Q: What does HSE06 give for NiAl2 (space group Fm-3m)?
A: The N(E) within ~0.2 eV of E_F is 0.333 states/eV per atom and the average band velocity magnitude at E_F is 11.78 10⁵ m/s.